## I abstraction from CH3CH2I* forming C2H5* and I* on Mo(110) functionalized with 2.3 acac per nm², 1.75 nm² cell, acac: acetylacetonate
RPBE//rev-vdW-DF2 results
remark: the layer has a lower arrangement that the search missed; any barrier to entering the layer is left out
energy of the transition state relative to the gas-phase reactant: 1.34 eV

## reaction HCOOH* → HCO* + OH* on Ru(0001) precovered with 1.3 chd per nm², 1.59 nm² cell, chd: 1,3-cyclohexadiene
rev-vdW-DF2 results
remark: this method missed its lab check on clean surfaces' barriers; the search may have missed a lower arrangement of the layer; any barrier to entering the layer is left out
energy of the transition state relative to the gas-phase reactant: -0.61 eV